{"compound": "IrAsTe", "space_group": "Pmn21", "system": "biaxially strained by -1% in the (100) plane", "method": "SevenNet-0 (machine-learned potential)", "strain energy Es [meV per atom]": 1.919, "half-trace of the in-plane stress tensor (compression negative) [GPa]": -1.445}
{"compound": "Ir2CuAl4 intermetallic", "space_group": "R-3m", "system": "shear strain of +0.75% between the [1-100] and [11-20] directions", "method": "PET-OMAD-S (machine-learned potential)", "strain energy Es [meV per atom]": 0.176, "stress in shear [GPa]": 0.519}
{"compound": "strontium silver fluoride (SrAg6F8)", "space_group": "R-3", "system": "-3% [1-100] uniaxial strain", "method": "DFT-r2SCAN", "strain energy Es [meV per atom]": 0.426, "uniaxial stress (tension positive) [GPa]": -0.279}
{"compound": "Sc2InAlN4", "space_group": "C2/m", "system": "-0.8% uniaxial strain along [100]", "method": "DFT-PBEsol", "strain energy Es [meV per atom]": 0.839, "uniaxial stress (tension positive) [GPa]": -2.906}